Within optB88-vdW, PbSn₄Se₅ (space group I4/mmm) (ε_biax = -0.8% in the (001) plane) is found to have an energy difference ΔE with respect to the unstrained lattice of 1.442 meV/atom and an average in-plane normal stress (+ tensile, − compressive) of -1.052 GPa. Within PBE, Sn₂Pb₃Si₃ (space group Pm) (ε_biax = -0.8% in the (001) plane) (remark: doubtful) is found to have an energy difference ΔE with respect to the unstrained lattice of 0.517 meV/atom. Sr3Ru2O7 (space group I4/mmm) (-2.25% uniaxial strain along [110]) was studied in SevenNet-l3i5 (machine-learned potential), where its energy difference ΔE with respect to the unstrained lattice equals 2.682 meV/atom and its uniaxial tensile stress (negative in compression) equals -2.803 GPa. SiO₂ (space group Cmcm) ((100) in-plane biaxial strain of +1%, no out-of-plane cell relaxation) was studied in PBEsol, where its energy difference ΔE with respect to the unstrained lattice equals 2.893 meV/atom and its average in-plane normal stress (+ tensile, − compressive) equals 2.749 GPa.